Simulation summary

Within ωB97X-D3(BJ), the gas-phase abstraction Ir(MeCp)(chd) + O → Ir(cyclo[CH2CHCHCHCHCH])(MeCp) + OH (chd: 1,3-cyclohexadiene) is found to have a C-H distance (reacting bond in the first reactant) of 1.11 Å, a C-H Mayer bond order (reacting bond in the first reactant) of 0.93, a Hirshfeld charge on the Ir in the first reactant of 0.15 e and a Hirshfeld charge on the C at the reaction site in the first reactant of -0.08 e.
An In atom (bonded to 6 O; 3.59 Å from the defect) at an O vacancy (charge +2; the missing O was bonded to 3 In; nearest metals In at 2.5 Å, In at 2.6 Å, In at 2.9 Å, Ga at 3.1 Å and In at 3.2 Å) in amorphous oxide of In and Ga in the atomic ratio 3:1 was studied in r²SCAN (remark: not checked against measurements; a learned potential made the glass; includes a lasting rearrangement of the glass; without the cell's charged background, about 0.2 eV higher per unit of positive charge; with the core hole its sign may differ), where its initial-state In 1s binding-energy shift (relative to its element's mean in the defect-free film) equals 0.15 eV and its initial-state In 1s binding-energy shift (relative to the same atom without the defect) equals -0.02 eV.
the reaction HCOOH* → HCO* + OH* on Ru(0001) precovered with 1.3 chd per nm² (1.59 nm² cell, chd: 1,3-cyclohexadiene) was studied in r2SCAN+rVV10//rev-vdW-DF2 (remark: not checked against measurements; an adsorbed state may be short-lived; the search may have missed a lower arrangement of the layer), where its reaction energy (each species adsorbed separately) equals -0.69 eV.
Within HISS, a V_O–H complex near the interface of Al2O3 with Ga-terminated GaAs(001) (0.1 Å into the amorphous Al2O3 from interface 1, the upper cation-terminated (001) face of GaAs against Al2O3) (remark: one site in one model; includes a wider rearrangement of the stack; a lower structure may be missing; its depth differs with its charge; not checked against measurements) is found to have a passivation reaction energy (negative if exothermic) exchanging atoms with H2 molecules (Fermi level at mid-gap of GaAs) of 0.17 eV.
Within r²SCAN, Be incorporated on the Mg sublattice (BeMg) in sellaite (MgF2) is found to have a distance from the Be atom to its nearest neighbour, F (charge +1) of 1.57 Å and a displacement of the Be atom from the lattice site (charge +1) of 0.41 Å.
Pt incorporated on the Hf sublattice (PtHf) in HfZrO4 (Cmmm, orthorhombic) was studied in r2SCAN with HSE06 band edges (remark: a charge may not be stable; such peaks were too low in GaN), where its emission peak if radiative (hole capture at charge -1) equals 1.86 eV.
A Ga atom (with a share of the trapped electrons; neighbours O at 1.86, 1.93 and 1.94 Å; nearest metal Ga at 2.49 Å; 3.1 Å from the defect) at interstitial H (charge -1; as a hydroxyl; nearest metals In at 2.3 Å, Ga at 2.5 Å, Ga at 2.6 Å, Ga at 2.7 Å and Zn at 3.0 Å) in amorphous In-Ga-Zn oxide (In:Ga:Zn = 2:3:1) was studied in r²SCAN (remark: a learned potential made the glass; metals trap two of the electrons, and in HSE06 such forms are almost never as stable as charge +1; includes a lasting rearrangement of the glass), where its gain of s electrons in the atom's sphere (relative to the same atom without the defect) equals 0.08.
Within rev-vdW-DF2, the band of the bend of OH bonded to Si (mixed with the Si-O stretch of OH bonded to Si; motion of the slab's own bonds; the lower in wavenumber of 2 such; one mode per cell) at the reacting site before the step O-SiMe3* + AlCl3 → O-AlCl2* + SiMe3Cl (earlier: SiMe3(NMe2) binds at O-H and loses NMe2 as HNMe2) on hydroxylated (101) face of α-cristobalite SiO2 with 4.9 OH nm⁻² present as single silanols (supercell cross-section 1.6 nm²) (remark: such values missed their lab check in r2SCAN+rVV10) is found to have a harmonic wavenumber of 865 cm-1.
Within optB88-vdW//rev-vdW-DF2, SiH2Cl2* → SiH2Cl* + Cl*, Co/Si-terminated CoSi(100), 2.6 acac nm⁻² precoverage (1.56 nm² cell, acac: acetylacetonate) (remark: the same calculation in rev-vdW-DF2 missed its lab check on clean surfaces' barriers; it may split as it lands; the barrier may be too low, as DFT didn't follow the whole path) is found to have an activation barrier from the adsorbed reactant of 1.11 eV.
Within PBE0-D3(BJ)//ωB97X-D3(BJ), the gas-phase dissociation Zr(OMe)4(NHMe2) → Zr(OMe)4 + HNMe2 (remark: not checked against measurements) is found to have a bond dissociation energy at 0 K of 0.65 eV.
a shorted metal-ferroelectric-metal structure of Pca2_1 HfO2(001) with Mo(110) as top and bottom electrodes (8 cation planes thick, bcc Mo strained to fit the film, abrupt single-domain model, polarization counted from cubic fluorite, with 1 O added for each outermost cation at its top interface) was studied in RPBE on r2SCAN+rVV10 geometries (remark: not checked against measurements), where its difference between the polarities in the two interfaces' mean electron barrier (polarized up minus down) equals -0.40 eV.
2N_Se (adjacent sites, opposite Se planes) in freestanding 1L 2H-MoSe2 was studied in HSE06 (remark: not checked against measurements), where its binding energy (positive if they attract) (between neutral defects) equals 0.55 eV.
Within HSE06 on r2SCAN+rVV10 geometries, zinc blende Al0.75Sc0.25N co-doped with 8.33% Mg and 8.33% Si on the cation sites (cell and ions relaxed to zero stress, single Al28Sc12Si4Mg4N48 SQS cell) (remark: this method missed its lab check) is found to have a computed band gap (counting any defect levels) of 3.50 eV.
N on O's site next to Ta on Hf's site in monoclinic HfO2 (P21/c) (on the O site with 4 Hf neighbours at a mean 2.20 Å, net spin 1 μB at charge -1 and 2 μB at charge -2) was studied in HISS (remark: the pair isn't bound at some charges; this method missed its lab check), where its transition level above valence band (-1/-2) equals 6.22 eV and its transition level below conduction band (-1/-2) equals 0.35 eV.
Within r2SCAN+rVV10, volume diffusion of chlorine in rhodium (remark: the same calculation in r2SCAN missed its lab check) is found to have an activation energy including any defect formation of 2.97 eV.
Within RPBE ΔSCF on r2SCAN+rVV10 geometries, a Cl atom (in ClSi; bonded to Si) of reacted Si2Cl6 (split into Cl3Si (on Pd), 2 × Cl (on Pd) and ClSi (on Pd)) on bare Pd(111) slab (surface concentration Γ = 0.95 nm⁻²) (remark: its lab check passed, but had no case like this; other products may be lower) is found to have a core-level Cl 2p3/2 binding energy (from the Fermi level, calibrated to one measured line) of 199.09 eV.
The complex formed by Al incorporated on the Ge sublattice and Hf incorporated on the Ge sublattice (AlGe–HfGe) in alpha-quartz GeO2 (charge 0, spin 1/2, about C1 symmetry, nucleus: Ge with 4 O at 1.73 to 1.75 Å, 3.62 Å from the atom with the most spin) was studied in r2SCAN on HSE06 geometries (remark: HSE06, which gave the structure, may spread the hole too far; the sign means little, as η is near 1), where its quadrupole coupling eQVzz/h of ⁷³Ge equals 10.7 MHz.
Within transition-state theory on HSE06-D3(BJ)//r2SCAN+rVV10, the reaction Si3H8(g) → SiH(SiH3)2* + H* (dissociative adsorption; SiH(SiH3)2 goes to the Ge rest atom and H to the Ge adatom) at an adatom and the nearest rest atom (bare Ge and bare Ge) on clean Ge(111)-(2×2) with adatoms (periodic surface cell, 1.66 nm²) (remark: r2SCAN+rVV10 missed its lab check on barriers) is found to have a log10 of the rate constant of crossing the barrier in s⁻¹ (from the adsorbed state, 300 °C) of 6.3, a log10 of the rate constant of crossing the barrier in s⁻¹ (from the adsorbed state, 400 °C) of 7.2 and a log10 of the rate constant of crossing the barrier in s⁻¹ (from the adsorbed state, 500 °C) of 7.8.
The etch step F2(g) → F (on a further Ge and a further Si) + F (on the site's own Si), with the surface's Ge-Si parted (the first reaction of F2 near the Si-Ge dimer bond of (*Ge)2(*GeF)SiF) on Si0.5Ge0.5(100)(2×1) with one F per dimer atom (near the site: one Ge atom starts bonded to F at 1.74, Si at 2.40, Si at 2.41, Si at 2.46 Å, 1.22 nm² cell) was studied in RPBE//r2SCAN+rVV10 (remark: r2SCAN+rVV10 missed its lab check on barriers; another bond may react more easily; one random arrangement of the alloy; the saddle may be that of another motion), where its activation barrier (from the adsorbed state) equals -0.04 eV, its transition-state energy (relative to the separated reactants) equals 0.16 eV, its reverse barrier equals 6.16 eV and its overall barrier (largest rise from any state to a later one) equals 0.20 eV.
Within HISS, the C-for-Si substitution in the near-interface region of SiO2 on polar-oriented 4H-SiC (2.3 Å into the amorphous SiO2 from interface 2, the C face, (000-1), of 4H-SiC against SiO2, at a site bonded to 4 O, Fermi level at the VBM of 4H-SiC, against graphite and Si) (remark: one site in one model; includes a wider rearrangement of the stack; involves a charge that breaks a bond of the interface's own; not converged with the cell's size; not checked against measurements) is found to have a formation energy (charge -1) of 10.96 eV and a formation energy (charge -2) of 13.90 eV.
Within collision-limit rate theory on r2SCAN-D4//ωB97X-D3(BJ), the gas-phase protolysis RhHCl2 + H2 → RhH2Cl + HCl (remark: the same calculation in ωB97M-V missed its lab check on rates; no saddle was found, and the real rate may be far lower; one step's saddle wasn't found in DFT; the pair may lose H2 instead; needs a change of spin, so may be far slower) is found to have a log10 of an upper bound on the rate constant in cm³ molecule⁻¹ s⁻¹ (100 °C, singlet path, high-pressure limit) of -14.9, a log10 of an upper bound on the rate constant in cm³ molecule⁻¹ s⁻¹ (200 °C, singlet path, high-pressure limit) of -13.6, a log10 of an upper bound on the rate constant in cm³ molecule⁻¹ s⁻¹ (300 °C, singlet path, high-pressure limit) of -12.7 and a log10 of an upper bound on the rate constant in cm³ molecule⁻¹ s⁻¹ (400 °C, singlet path, high-pressure limit) of -12.1.
Within HSE06, Ge incorporated on the Cd sublattice (GeCd) in sphalerite-type CdTe (minimum-energy configuration at every charge state) (remark: not checked against measurements) is found to have an isotropic principal value of the elastic dipole (positive if it expands the crystal) (charge +2, Fermi level at the valence band top) of 1.3 eV.
A Ga atom (bonded to 5 O; to 4 O without the defect; 3.21 Å from the defect) at interstitial H (charge -1; as H on metal; nearest metals Ga at 1.5 Å, Zn at 2.8 Å, Zn at 2.9 Å, Ga at 3.1 Å and Ga at 3.2 Å) in amorphous oxide of Ga and Zn in the atomic ratio 1:1 was studied in LAK on r2SCAN geometries (remark: such values missed their lab check; a learned potential made the glass; usually not the lowest form at this charge), where its quadrupole coupling C_Q of ⁷¹Ga equals -15.8 MHz.
Ru diffusion along the coincidence interface of Ir(111) with Ti-terminated TiN(111) (matched at 16:13 surface cells, rotated by 13.9°, TiN strained by 0.8% and 0.8%) was studied in PBEsol (remark: the same calculation in r2SCAN missed its lab check; an idealized interface; metastable, as the host can rebuild around the defect), where its migration barrier of the pair of substitutional Ru and a vacancy on Ir sites (along [-101]) equals 2.93 eV and its migration barrier of the pair of substitutional Ru and a vacancy on Ir sites (along [1-21]) equals 2.93 eV.